Calculated properties

formula; symmetry; theory; theoretical least direct gap by G0W0 with spin-orbit coupling [eV]; theoretical excess of the least direct gap over the band gap by G0W0 with spin-orbit coupling [eV]
Ga3BSe6; P31m; G0W0 from r2SCAN (with r2SCAN's spin-orbit coupling added); 1.79; 0.09
Ac4Sb3F3; R-3m; G0W0 from r2SCAN (with r2SCAN's spin-orbit coupling added); 1.18; 0.58
2H-SiC; P63mc; G0W0 from r2SCAN; 5.40; 1.89
Na3Mg2NbO6; #12; G0W0 from r2SCAN (with r2SCAN's spin-orbit coupling added); 6.42; 0.07
NbO(AsO4); P212121; G0W0 from r2SCAN (with r2SCAN's spin-orbit coupling added); 4.81; 0.00
BaZn2As2; #164; G0W0 from r2SCAN (with r2SCAN's spin-orbit coupling added); 1.02; 0.09
AgPt2SeS2; #12; G0W0 from r2SCAN (with r2SCAN's spin-orbit coupling added); 0.60; 0.18
Li2SnO3; #12; G0W0 from r2SCAN (with r2SCAN's spin-orbit coupling added); 6.17; 0.15